We ran HSE06 hybrid DFT on the Mg-Cu-In compound Mg3Cu2In (P4/mmm, tetragonal) (-1.5% equibiaxial strain in (001)) (remark: doubtful: this method may have relaxed the cell to another structure than the given one) and found that its frequency of the lowest Γ-point optical mode (negative values denote imaginary frequencies) is 65.73 cm^-1. When AgMn2InTe4 (silver manganese indium telluride) (I-42m, tetragonal) (+1.5% (001) biaxial strain, out-of-plane dimension fixed) is calculated with r2SCAN meta-GGA (remark: without LO-TO splitting), the maximum zone-center phonon frequency (no LO-TO splitting) is 178 cm^-1. When L12 Fe3Ge (uniaxial [111] strain of -3%, laterally clamped) is calculated with HSE06 hybrid DFT (remark: doubtful), the E_strain is 11.09 meV per atom. We ran r2SCAN meta-GGA on InAl4P4As (R3m, rhombohedral) (uniaxial [1-100] strain of +2%, laterally clamped) and found that its calculated electronic band gap is 1.5 eV.